{"formula": "Ce2CuRuSi2", "sg": "P-4m2", "xc": "MACE-MPA-0 (machine-learned potential)", "formation enthalpy [eV/atom]": -0.57}
{"formula": "Sc4SnPTe2", "sg": "P2/m", "xc": "r2SCAN-L", "remark": "doubtful: it includes the strain energy of another functional's geometry", "formation enthalpy [eV/atom]": -1.20}
{"formula": "Ti4MnCu", "sg": "P4/mmm", "xc": "HSE", "remark": "doubtful: it includes the strain energy of another functional's geometry", "formation enthalpy [eV/atom]": 0.16}
{"formula": "Sn4CSi3", "sg": "Amm2", "xc": "MACE-MPA-0 (machine-learned potential)", "formation enthalpy [eV/atom]": 0.36}